Computed values

Formula, Symmetry, Theory, Result
Rb2(N3)I, P4/mbm, r2SCAN shifted to the HSE06 gap + spin-orbit coupling, refractive index at 589 nm (across c) 1.88; refractive index at 589 nm (along c) 1.66
LaAgSn2Te4, P2/m, r2SCAN+rVV10, gap slope with pressure -73.6 meV/GPa; calculated gap slope with log volume 3.51 eV; calculated least direct gap slope with log volume 3.33 eV; hydrostatic bulk modulus 47.7 GPa
NaLi2YSb2, P-3m1, r²SCAN, electron mass (in the ab plane) 0.39 m_e; electron mass (along c) 0.91 m_e
ordered LaGa1.5Al1.5, P-6m2, r²SCAN, shear modulus 45.0 GPa; Young's modulus 111 GPa; Poisson ratio 0.23; density 5.38 g/cm³; hydrostatic bulk modulus 67.4 GPa; universal anisotropy index 0.69
PbGa2Br4, Cmmm, r2SCAN+rVV10, calculated band gap 1.43 eV
Sc2FeIn8, P4/mmm, r²SCAN, mean Bader basin volume (Sc) 13.2 Å³; mean Bader basin volume (Fe) 15.1 Å³; mean Bader basin volume (In) 25.1 Å³
V10Si6B, P-31m, r²SCAN, unscreened plasma energy of free electrons 2.72 eV; least unscreened plasma energy over polarisations 2.67 eV; lowest plasmon 20.68 eV; sunlight absorbed by an opaque piece 43 %; daylight through a 10 nm film 22 %; width of hyperbolic range 0.00 eV
BiRh3O6, Cmmm, r²SCAN, permittivity at 633 nm (ε1) 7.1; permittivity at 633 nm (ε2) 6.0
SrY3Se4, Cmmm, r2SCAN+rVV10, unscreened plasma energy of free electrons 4.81 eV; least unscreened plasma energy over polarisations 4.63 eV; lowest plasmon 2.38 eV; width of clear window above plasmon 0.00 eV; plasmonic quality −ε1/ε2 at 633 nm 1.6; sunlight absorbed by an opaque piece 38 %
Rb2MoO2F4, Ama2, r²SCAN, distance to the next valence band 0.00 eV
wurtzite ZnO, -, r²SCAN, mean Bader basin volume (Zn) 10.5 Å³; mean Bader basin volume (O) 13.1 Å³
TmV6Sn6, P6/mmm, r²SCAN, bulk modulus 130 GPa
TiMo2Ge6, C222, r²SCAN, resistivity times mean free path along worst axis 41.2 ×10⁻¹⁶ Ω m²
UOBr4, I4/m, r2SCAN+rVV10 shifted to the HSE06 gap, refractive index at 589 nm (across c) 2.56; refractive index at 589 nm (along c) 2.11
La8Ga2Al, Immm, r²SCAN, permittivity at 633 nm (ε1) -11; permittivity at 633 nm (ε2) 25
Ca2PtZn7, P-4m2, r²SCAN, shear modulus 20.1 GPa; Young's modulus 55.1 GPa; Poisson ratio 0.37; density 6.65 g/cm³; hydrostatic bulk modulus 69.5 GPa; universal anisotropy index 1.2